DFT results

According to r²SCAN, SrScSi4N7 in P63mc has an electron density-of-states effective mass of 1.2 mₑ, a NC (300 K) of 3.4e+19 per cm³, an energy separation between the two lowest conduction bands of 0.04 eV, a mh* of 1.9 mₑ, a hole DOS mass mdh of 5.6 mₑ and an effective density of states for holes at T = 300 K of 3.3e+20 per cm³. At the r²SCAN level, CuFeRh4Se8 in F-43m shows an electron density-of-states effective mass of 12 mₑ, a NC (300 K) of 1e+21 per cm³, a ΔE to next CB (same spin) of 0.01 eV, a mh* of 4.7 mₑ, a hole DOS mass mdh of 7.5 mₑ and an effective density of states for holes at T = 300 K of 5.2e+20 per cm³.